Computed values

At the r2SCAN+rVV10 level, Hf(0001) on MgO(110) (rock salt structure) (remark: this method failed a lab check: a work of adhesion's change between two substrates) shows a work of separation of 2.46 J/m², a work of adhesion (at most twice the metal's surface energy) of 2.46 J/m² and a contact angle of 82 degrees.
According to r2SCAN+rVV10, the D0a TaNi3 (001)/hexagonal MoSe2 (0001) interface (remark: this method failed a lab check: work of separation) has a work of separation of 1.24 J/m².